Computed values

Formula; Space group; Theory; Incompressibility [GPa]
Ta2CrFeC3; Cm; r2SCAN meta-GGA; 189
HfTa2N2; R-3m; r2SCAN meta-GGA; 287
In2GaAlAs4; P2221; r2SCAN meta-GGA; 65
LaNiPdP2; P4/nmm; r2SCAN meta-GGA; 136
VBO4; P21/c; r2SCAN meta-GGA; 6
Na2SrGeSb2(PO4)6; R3; r2SCAN meta-GGA; 77
Hf3MoN6; Ia-3; r2SCAN meta-GGA; 243
LaLu(BO3)2; P-1; r2SCAN meta-GGA; 87
CsTa13GaBi4; Pmmm; r2SCAN meta-GGA; 59
MgAu2InSn2; P-4m2; r2SCAN meta-GGA; 77
W7S22; P1; r2SCAN+rVV10; 34
CaCuGa; Pnma; DFT (PBEsol); 64
SrSc34O6N29; I4/m; r2SCAN meta-GGA; 202
Mg2Hf4TiNbN8; I4/mmm; r2SCAN meta-GGA; 263
scheelite-type HfSiO4; I41/a; r2SCAN meta-GGA; 257
MgOsB2; Pnma; r2SCAN meta-GGA; 211
RaSiSe3; Pnma; r2SCAN meta-GGA; 32
LiMn2Si2Te6; R3; r2SCAN meta-GGA; 34
Ba2Sc5Al3O2; I4/mmm; DFT (PBEsol); 43
CsLiSn2; Fd-3m; r2SCAN+rVV10; 15
MgIn10Se16; P-4m2; r2SCAN+rVV10; 52
Y2HfO5; C2/c; r2SCAN meta-GGA; 101
Rb4NaLi3O4; P-42m; r2SCAN meta-GGA; 25
Zn5I2O12 (zinc orthoperiodate); Pn-3; r2SCAN meta-GGA; 160
Ga3AsS3; Pc; r2SCAN+rVV10; 49
LiTi5N6; C2/m; r2SCAN meta-GGA; 264
TaSiS; P4/nmm; r2SCAN meta-GGA; 58
Ba4GeO3; P21/m; r2SCAN meta-GGA; 50
Zn2SiO5; Imm2; r2SCAN meta-GGA; 102
Lu3Cu2ZnN; Fd-3m; r2SCAN meta-GGA; 110
Y2AlThN4H; I4/mcm; r2SCAN meta-GGA; 176
Ca9In3O2; C2/m; r2SCAN meta-GGA; 41